Simulation summary

rhombohedral InSbTe3 (#160) was studied in r²SCAN+rVV10, where its volumetric mass density equals 6.37 g/cm^3, its E_hull (compound itself excluded from the hull) equals 18 meV atom⁻¹ and its cohesive energy (E_coh) equals 2.83 eV/atom.
Within HSE, monoclinic As2BaO12W2 (#14) is found to have a calculated Eg of 5.01 eV.